First-principles data

formula  system  theory  remark  segregation energy from a substitutional site in bulk IrAl (negative if bound) (most stable site) [eV]
substitutional Ta on the Al site at the Σ3 (111)[1-10] symmetric tilt grain boundary of CsCl-type IrAl  area per solute atom of 0.62 nm²  RPBE  not checked against measurements  -2.01
S_Ir at the IrAl(110)/α-quartz SiO2(0001) coincidence interface with O-terminated SiO2  solute coverage 1 atom per 1.27 nm², 10:6 coincidence cell, 0° rotation, SiO2 strained 1.4% and -0.6%  RPBE  not checked against measurements; an idealized interface, with no sites tried inside the SiO2; the partner has distorted; the solute relaxes over 1 Å off that site  -4.01